bond-breaking step CH3CH2I* → C2H5* + iodine adatom on molybdenum (110) with a preadsorbed CH2CHCHCH2 density of 1.8 nm⁻², slab area 1.12 × 10⁻¹⁴ cm² per cell
functional: RPBE//rev-vdW-DF2
remark: not checked against measurements; the layer has a lower arrangement that the search missed
surface reaction energy ΔE, each adsorbate in its own cell: -1.64 eV

monoclinic HfO2 with a fluorinated (001) face carrying bridging fluorine at an areal density of 7.6 nm⁻², surface Hf atom (bonded to 4 O and 2 F, and to F of the adsorbate; 1.0 Å below the adsorbate-free surface's top heavy atom) beside intact adsorbed BF3, surface coverage 0.95 nm⁻²
functional: r²SCAN ΔSCF on r²SCAN+rVV10 geometries
remark: its lab check passed, but had no case like this; one of several forms of this termination; the surface is metastable, as it has a lower form; less sure for a transition metal in a compound
hafnium 4f7/2 core-electron binding energy shift (ΔCEBE) from the same level in the substrate: 0.30 eV
initial-state component of the Hf 4f7/2 binding energy shift with respect to the substrate line: -0.06 eV
Hf 4f7/2 core-level shift from the substrate line (final-state part only): 0.36 eV

Ta (Im-3m), Hf on Ta's site at the ⟨100⟩ edge dislocation, Burgers vector ⟨100⟩, line along ⟨011⟩, glide plane (011), one defect per 9.3 Å of line
functional: PBEsol
nearest-neighbor distance of Hf at the dislocation core: 2.71 Å
Löwdin charge on Hf at the dislocation core: 0.12 e
core-centre distance of the minimum-energy site: 1.5 Å
ΔV/V (Voronoi) of its most favorable site in the clean core: 23.6 %

one Ar atom on free-standing graphene with a divacancy whose 4 rim atoms each carry one H
functional: transition-state theory on RPBE-D3(0) on r²SCAN+rVV10 geometries
remark: not checked against measurements; rough, by a factor of ten or more; no tunnelling
log₁₀ of the per-pore translocation rate in s⁻¹ from gas at 25 °C and 1 bar: -95.6
log₁₀ of the per-pore translocation rate in s⁻¹ from gas at 400 °C and 1 bar: -39.2

Ru(EtCp)2 adsorbed on amorphous Al2O3 with 7.2 F per nm², not dissociated, surface concentration 0.45E14 cm-2
functional: r²SCAN+rVV10
remark: one small patch, and a learned potential made the glass; the surface is metastable, as it has a lower form
distortion energy of the surface on adsorption: 0.55 eV
E_def(adsorbate): 0.12 eV
interaction term of the adsorption energy, with adsorbate and surface in their deformed geometries: -1.94 eV
nonlocal correlation contribution to the adsorption energy (dispersion): -0.52 eV

molybdenum mononitride (MoN) (Pnma, No. 62), C_i, energetically preferred site, relative to C in diamond
functional: PBEsol on rescaled r²SCAN geometries
remark: not checked against measurements; the defect's cell may have distorted, which slightly raises its energy
solution energy E_sol excluding zero-point energy: 3.52 eV

amorphous SiO2 with 4.1 F per nm², ligand transfer F* + SOCl2 → Cl* + SOFCl, which hands Cl to a top Si atom (originally bonded to 3 O and 1 F), 1.45 nm² cell
functional: r²SCAN+rVV10
remark: one patch of a glass that a learned potential made; the surface is metastable, as it has a lower form
equilibrium length of the newly formed Cl-Si bond in the optimized product structure: 2.01 Å

interfacial Y in the Cu(111)/SiO2(0001) coincidence interface (crystalline SiO2, α-quartz structure, O-terminated), most compressed Cu site, solute density 1/0.66 nm⁻², coincidence cell 4:1, twist 0°, ε(SiO2) = 2.8%, 2.8%
functional: r2SCAN
remark: not checked against measurements; an idealized interface, with no sites tried inside the SiO2; may depend strongly on the coverage
E_seg vs. substitutional solute in bulk Cu (E_seg < 0: segregation favored): 0.00 eV

Bi_6 cluster on 1L-MoSe2, minimum-energy configuration found, non-reacted with the surface
functional: PBEsol
remark: the same calculation in r2SCAN+rVV10 missed its lab check; a cluster changed between flat and heaped in this method; the flat form isn't level
per-atom dissociation energy of the supported cluster into isolated adatoms: 2.11 eV
ΔE for detaching one adatom to infinite separation on the surface: 2.56 eV
energy released per atom on forming the adsorbed cluster from free gas-phase atoms (positive if exothermic): 2.47 eV
fragmentation energy into adsorbed clusters of 4 and 2 atoms: 1.48 eV
fragmentation energy into adsorbed clusters of 3 and 3 atoms: 2.59 eV

zinc-blende gallium phosphide (F-43m, No. 216), Pd_Ga, charge 0, spin 3/2, about Td symmetry, nucleus: Ga with 4 P at 2.36 Å, 5.45 Å from the atom with the most spin, mean of 6 alike
functional: r²SCAN on HSE06 geometries
remark: the ground state is unsure; the isotropic part lacks core polarization; in a test radical the isotropic part was over 25% off the all-electron value
isotropic hyperfine parameter a(⁶⁹Ga): 0.30 MHz
axial hyperfine coupling constant b of ⁶⁹Ga (with A∥ = a + 2b): 0.09 MHz

a 2-atom Nb cluster on Ru(0001), with a full layer of H in fcc hollows, lowest form found, unreacted with the surface
functional: RPBE
remark: the same calculation in r2SCAN+rVV10 missed its lab check; rests on an intact structure that is metastable against reacting with the surface
per-atom dissociation energy of the supported cluster into isolated adatoms: -0.18 eV
ΔE for detaching one adatom to infinite separation on the surface: -0.36 eV
energy per atom relative to the bulk metal: 1.81 eV
energy released per atom on forming the adsorbed cluster from free gas-phase atoms (positive if exothermic): 4.57 eV

V_Si defect in the near-interface region of SiO2-on-Si0.75Ge0.25(110) with Si0.75Ge0.25 pseudomorphically strained to Si, distance into Si0.75Ge0.25 from interface 1: 6.7 Å, first coordination shell of 2 Ge and 2 Si
functional: r2SCAN
remark: one site in one model; one charge is only metastable; the same calculation in HSE06 missed its lab check
defect transition level (+1/0) above EV of Si0.75Ge0.25: -0.37 eV
defect transition level (-1/-2) above EV of Si0.75Ge0.25: 0.62 eV
defect transition level (-2/-3) above EV of Si0.75Ge0.25: 1.02 eV

3C-silicon carbide (F-43m, No. 216), F_C, charge state +2, 1 unpaired electron, free-carrier scattering neglected, defect concentration 1 × 10²⁰ cm⁻³
functional: r²SCAN + T-matrix and Boltzmann transport
remark: this method missed its lab check on dopants that give free carriers; the defect's scattering is probably a little low; leaves out scattering by the defect's spin or reorientation; may not be converged in the phonon mesh; rough, as an atom is too loosely held to be harmonic
κL (300 K, defect IFC perturbation only): 158 W/mK

an antiparallel bilayer of GaSe-type AlSe in AbbA BaaB stacking, sites lettered from the bottom, anions in capitals
functional: rev-vdW-DF2 with spin-orbit coupling
remark: not checked against measurements
computed energy band gap: 1.61 eV

the reaction SiH3N(CH3)2* → N(CH3)2* + SiH3* on Co/Si-terminated CoSi(100) precovered with 0.6 iPr-dad per nm², 1.56 nm² cell, iPr-dad: 1,4-diisopropyl-1,4-diazabutadiene
functional: RPBE//rev-vdW-DF2
remark: only an estimate, as no saddle converged; the clean surface's cell may differ in width
ΔETS relative to the clean surface (gas-phase reference for both): -0.04 eV

H/InN(000-1), with the reaction site excluded from the H coverage, reaction SiH3* + H* → SiH4(g) (recombinative desorption) at two neighbouring top atoms (N-SiH3 and N-H), 0.75 ML H coverage, 1.30 nm² surface cell
functional: r²SCAN+rVV10
remark: not checked against measurements
E_rxn to fully separated products: 5.24 eV

amorphous Ti36Si54O10, melt-quenched, atoms at rest
functional: LDA + Kubo-Greenwood on PBEsol geometries
remark: the same calculation in r2SCAN missed its lab check on glasses; glasses richer in Si come out far too low; not fully relaxed; a learned potential made the glass
electrical resistivity in the T → 0 limit: 188 μΩ-cm

anatase TiO2:Zn,Ta (1 Zn and 2 Ta at Ti sites, 16-formula-unit cell), minimum-energy configuration among those examined, no residual stress, sp. gr. P-4m2, anatase parent-cell axes (a ≤ b), monodomain at constant strain and 0 K
functional: r²SCAN+rVV10 with PBEsol's Born charges and ε∞
remark: this method missed its lab check
effective k value along b over ±1 MV/cm: 55.2
induced polarization ΔP along b at E = 1 MV/cm: 4.80 μC/cm2
stored energy density ∫E dP from 0 to 1 MV/cm along b: 2.38 J/cm³

InGaZnO4 (P2/m), N on O's site next to a vacancy of Zn, with its cations ordered, on the O site with 2 Ga + 2 Zn neighbours at a mean 2.03 Å, net spin 0 μB at charge -1 and 1 μB at charge -2, in a metastable form at charge -1
functional: HSE06 + one-dimensional multiphonon theory
remark: one charge is never the lowest (negative U); a lower electronic state was found; such values missed their lab check badly, and real capture can be far faster
direct multiphonon-emission cross section for conduction-band electron capture at room temperature, q = -1: 8.1e-24 cm²
direct multiphonon-emission cross section for conduction-band electron capture at 450 K, q = -1: 1.9e-22 cm²
direct multiphonon electron capture coefficient at room temperature for the defect in charge state -1: 1.9e-16 cm³/s
Eσ for electron capture near 300 K, initial charge state q = -1: 0.19 eV

surface decomposition of CH2N* to HCN* + H* on the Al termination of Ni2Al3(10-11)
functional: r²SCAN+rVV10//rev-vdW-DF2
remark: not checked against measurements
surface reaction energy ΔE, each adsorbate in its own cell: 0.20 eV

hydrogen-free silicon oxycarbide glass with 9 atomic percent carbon (simulated as Si42C10O64), reaction Si-C + HCl → Si-Cl + H-C of one molecule with one Si-C bond, at one 1.88 Å bond picked for a low product, with the attacked Si bonded to 3 O and 1 C, and the leaving C to 4 Si at angles of 108°, 110° and 128° to the bond, in the product
functional: r²SCAN+rVV10
remark: the glass is a bond-switching model
separation between the Si under attack and the departing C: 3.76 Å
d(Si–Cl) between the attacked atom and the Cl from the molecule: 2.01 Å
distance between the attacking molecule's chlorine and the transferring hydrogen: 4.60 Å
distance d(C–H) between the leaving and transferred atoms: 1.09 Å

wurtzite AlN (P63mc), Sc on Al's site next to interstitial N, in its lowest form at each charge
functional: HSE06
remark: not checked against measurements
relaxation volume of the defect with charge 0: 16.1 Å3
dE_f/dε for biaxial strain in the (001) plane, tension positive, q = 0: -420 meV/%
minimum ∂E_form/∂ε over orientations, uniaxial tension along [100] with lateral relaxation, charge state 0: -187 meV/%
dE_f/dε for uniaxial stress ∥ [100] (ε > 0 in tension, q = 0, max. over orientations): -130 meV/%

C at the Si site near the SiO2/polar 4H-SiC interfaces, model no. 3, 5.8 Å into the 4H-SiC from interface 1, the Si face, (0001), of 4H-SiC against SiO2, at a site bonded to 4 C, Fermi level at the VBM of 4H-SiC, against graphite and Si
functional: HISS
remark: one site in one model; not checked against measurements
E_form(q = 0): 3.94 eV

anatase titanium dioxide, Co_Ti, total magnetic moment 4 μB for q = -1 and 3 μB for q = -2
functional: DD-r²SCAN
remark: from an extrapolated curve; such barriers missed their lab check, and real ones can be far lower
classical activation energy for electron capture at charge -1, from the CC diagram: 0.12 eV

F adlayer on the Rh(100) surface, slab area 1.16 × 10⁻¹⁴ cm² per cell
functional: rev-vdW-DF2
surface work function at 0.9 adsorbates/nm²: 5.55 eV
average net Bader charge on each adsorbate at 0.9 nm^-2: -0.61 e
surface work function at 2.6 adsorbates/nm²: 5.92 eV
average net Bader charge on each adsorbate at 2.6 nm^-2: -0.59 e
surface work function at 5.2 adsorbates/nm²: 6.42 eV
average net Bader charge on each adsorbate at 5.2 nm^-2: -0.58 e

the aqueous equilibrium [Zn(NH2OH)2(H2O)4]²⁺ + NH2OH ⇌ [Zn(NH2OH)3(H2O)3]²⁺ + H2O, ligand, in any protonation state: hydroxylamine
functional: ωB97M-V/C-PCM//B3LYP-D4 with no outer waters
remark: the same calculation in ωB97M-V/SMD missed its lab check; a structure keeps a stray imaginary mode
log10 K_assoc at T = 25 °C: 1.4

the reaction Ni(Me-amd)2* → Ni(CH3NC(CH3)NCH2)(Me-amd)* + H* on Ni(111), Me-amd: N,N'-dimethylacetamidinate
functional: harmonic transition-state theory on optB88-vdW//rev-vdW-DF2
remark: the same calculation in rev-vdW-DF2 missed its lab check on barriers
log₁₀ of the forward rate constant kf (s⁻¹) at 200 °C: 7.0
log₁₀ of the forward rate constant kf (s⁻¹) at 300 °C: 8.1
log₁₀ of the forward rate constant kf (s⁻¹) at 400 °C: 8.9
log10 of the reverse rate constant in s⁻¹ at 300 °C, per site at unit coverages: 5.9
log10 of the reactive uptake coefficient per gas-surface collision at T = 300 °C: 0.0

reaction Pt(CH3)3(Cp)* → Pt(cyclo[CCHCHCHCH])(CH3)3* + H* on Si-terminated PtSi(011) (axes b < a < c) precovered with 5.7 Cl per nm², slab area 1.58 × 10⁻¹⁴ cm² per cell
functional: harmonic transition-state theory on RPBE//rev-vdW-DF2
remark: the surface itself rearranges; the layer rearranges into a higher form than its reference, and a lower one may exist; may be too fast, as any rise to the separated fragments isn't counted
log10(reaction probability per collision from the gas) at 300 °C, site blocking by the layer ignored: -29.6

H interstitial near where pseudomorphic Al0.5Ga0.5N meets the (0001) face of GaN, z = 5.1 Å into the GaN from interface 2, GaN N face (000-1) against Al0.5Ga0.5N, coordination 1 N (q = +1) and 3 Ga (q = -1)
functional: HISS
remark: one site in one model; one charge is only metastable; its depth differs with its charge; the same calculation in HSE06 missed its lab check
defect transition level (+1/0) above EV of GaN: 4.40 eV

Si_2O≡Si dangling bond near the Si(001)/HfO2 interface, 0.4 Å into the Si from interface 1, the upper (001) face of Si against HfO2, total charge -1, reaction: Si-H + H in a bond of the channel → bare Si + H2
functional: r²SCAN + transition-state theory with a kT/h prefactor
remark: one path at one site in one model; the bonds that change differ from those named; the same calculation in HSE06 missed its lab check
log10(k_forward [s⁻¹]), ZPE included, at 125 °C: 0.6
log10(k_forward [s⁻¹]), ZPE included, at 400 °C: 5.8
log10 of the backward rate constant in s⁻¹, including ZPE correction, at 125 °C: 7.0
log10 of the backward rate constant in s⁻¹, including ZPE correction, at 400 °C: 9.7

perovskite SrHfO3 with 1 Ge for Hf in 8 formula units, stress-free, space group P-1, pseudocubic axes a ≤ b ≤ c
functional: LDA
remark: the same calculation in r2SCAN+rVV10 missed its lab check; functionals give different space groups
a-axis soft-mode frequency: 209 cm^-1
soft-mode frequency ωs in the b direction: 253 cm^-1
ω_soft (E ∥ c): 206 cm^-1
relative weight of the soft mode in the phonon part of the permittivity (E ∥ a): 0.13
relative weight of the soft mode in the phonon part of the permittivity (E ∥ b): 0.11
relative weight of the soft mode in the phonon part of the permittivity (E ∥ c): 0.10

amorphous InGaZn4O7 with an amorphous Al2O3 overlayer, In atom (bonded to 6 O at 2.04 to 2.25 Å; 2.6 Å from the defect's centre; 2.0 Å into the amorphous InGaZn4O7 from the interface) at interstitial H (charge +1; 2.1 Å into the amorphous InGaZn4O7 from the interface) in a stack
functional: r²SCAN ΔSCF on HSE06 geometries
remark: atoms' shifts narrowly missed their lab check; one small model of the interface
defect-induced shift in the In 3d binding energy of the same atom: 0.47 eV